DFT results

## N vacancy close to the GaN(1-100)/Si3N4 interface, 4.4 Å into the GaN from interface 2, site bonded to 4 Ga
HSE06 results
remark: one site in one model; this method missed its lab check
transition level above valence band of amorphous Si3N4 (0/-1): 2.11 eV
transition level below conduction band of amorphous Si3N4 (0/-1): 2.33 eV

## interstitial H near the a-Al2O3/a-Si3N4 interface, 4.0 Å from interface 2 in a-Si3N4, bonded to 1 N for q = +1 and to 1 N for q = -1
HSE06 results
remark: one site in one model; one charge is only metastable; the H stays a proton, with its electrons on the stack's own atoms; this method missed its lab check
transition level above valence band of amorphous Si3N4 (+1/0): 5.24 eV
transition level below conduction band of amorphous Si3N4 (+1/0): -0.80 eV
transition level above valence band of amorphous Al2O3 (+1/0): 7.37 eV
transition level below conduction band of amorphous Al2O3 (+1/0): -1.93 eV

## Si dangling bond with three N back-bonds plus an added Br atom near the interface between SiO2 and Si3N4, in the amorphous Si3N4, 6.8 Å away from interface 1
HSE06 results
remark: one site in one model; a metastable level; a lower structure may be missing; the passivant doesn't stay bonded at the defect; the defect moves or rebonds away from this site; a nearby site is lower; a lower state of another sort isn't counted; its rebonding leaves an atom further out short of a bond; this method missed its lab check
transition level above valence band of amorphous Si3N4 (+2/+1): 1.24 eV